First-principles data

TiPtSi (Pnma) was studied in SevenNet-l3i5 (machine-learned potential), where its mean atomic volume equals 15 Å^3/atom.